Al₃Hf [I4/mmm, tetragonal], D0_22 structure, 0.2 at.% excess Al by r²SCAN + transition-state theory with r²SCAN vibrations (remark: this method missed its lab check on diffusion in compounds; a lower path may exist) -> local Arrhenius slope −kB ∂ln D/∂(1/T) at 300 °C for net-transport, non-tracer D of Hf along c 4.92 eV, log10 D_Hf (cm²/s) at 100 °C, ∥ c, net transport, not tracer -68.1, log10 D_Hf (cm²/s) at 300 °C, ∥ c, net transport, not tracer -45.0, log10 D_Hf (cm²/s) at 400 °C, ∥ c, net transport, not tracer -38.5, D0,c(Hf), net-transport diffusivity, not tracer 0.02 cm²/s, ΔV* for Hf diffusion ∥ c (net transport, not tracer) 1.17 atomic volumes